DFT results

## MgTiNi4 (space group F-43m), Cu substituting for Ni, 1 in 16
PET-OMat-S (machine-learned potential) results
substitution energy E_sub: 0.39 eV

## PdTl2F5 (space group P4/mmm), neutral Pd interstitial, 32-atom cell, from the pure elements
r2SCAN-L results
remark: doubtful: it includes the strain energy of another functional's geometry
energy of formation: 0.92 eV